[r2SCAN] η-Ta2N3(101): molecular H2 adsorption energy (DFT, r2SCAN) = -0.15 eV
[r2SCAN] Rh8ScThB8 in #115: volume per atom = 12 Å3/atom
[r2SCAN+rVV10] Lu2SeS2 in #71: net magnetic moment μ = 0.0 μ_B/atom
[r2SCAN+rVV10] pyrite-type CdSe2 in Pa-3, neutral Se vacancy: change in total supercell magnetisation on introducing a vacancy = 0.00 Bohr magnetons
[r2SCAN] Cs2MnS2 in Ibam: largest site-resolved magnetic moment = 4.11 Bohr magnetons, saturation magnetic polarisation J_s = 0.00 T, energy gain of the FM state over the most stable alternative spin configuration = -149 meV per magnetic atom
[r2SCANh] Mo8TiZr3O32 in #5: net magnetic moment μ = 0.0 μ_B/atom
[r2SCANh] NdAsTe in #62 (remark: 4f levels left out): calculated band-gap energy = 0.6 eV
[vdW-DF3-opt2] zirconium pentatelluride (ZrTe5) in #63: volume per atom = 33 Å3/atom